Calculations on K4Au2SbAs in Amm2 with r²SCAN+rVV10 yield a mean Bader charge on potassium atoms of 0.75 e, a mean Bader charge on gold atoms of -0.63 e, a mean Bader charge on antimony atoms of -0.82 e and a mean Bader charge on arsenic atoms of -0.94 e.
With r²SCAN, we obtain for Cu2MgMnS4 in I-42m a Cu–S nearest-neighbor distance of 2.28 Å, a Mn–S nearest-neighbor distance of 2.30 Å and a Mg–S nearest-neighbor distance of 2.45 Å.